## TiS2, freestanding sheet
r2SCAN meta-GGA results
electron affinity: 5.75 eV